Calculated properties

compound; symmetry; system; theory; total energy with respect to the P-4m2 configuration with 22% unlike-atom pairs [meV per atom]
ordered Ga0.5Al0.5Sb; P-4m2; P-4m2 chemical order, 67% hetero-pairs; HSE06; 1.879